According to MACE-MPA-0 (machine-learned potential), TiAlO3 (#148) (+1.5% biaxial strain in the (0001) plane) has a cell volume per atom of 9.8 Å^3/atom. According to r2SCAN meta-GGA, Ca2FePtO6 (#148) has an enthalpy of formation of -1.97 eV/atom.